Calculated properties

H2* + F* → HF* + H* on Mo(110) (10.7 F/nm² precoverage), 1.12 nm² cell by RPBE//rev-vdW-DF2 (remark: the layer has a lower arrangement that the search missed; the clean surface's value is doubtful) → energy of the transition state less that on the clean surface, both relative to the gas 0.82 eV
H2* dissociation to 2 H* on Cp/Rh(111) at 1.3 Cp/nm², 1.57 nm² cell by RPBE//rev-vdW-DF2 (remark: the clean surface's cell may differ in width) → energy of the transition state less that on the clean surface, both relative to the gas 0.07 eV